Computed values

- CH_ads + O_ads → OH_ads + C_ads on the (10-11) surface of ruthenium: rev-vdW-DF2 dTS(C-H), breaking bond 1.45 angstrom, dTS(H-O), forming bond 1.33 angstrom, abs(ν_imag) at the TS, rigid slab 1765 1/cm, net Bader charge of the adsorbate at the transition state -1.32 e, E_ZPE(TS) − E_ZPE(IS) -0.15 eV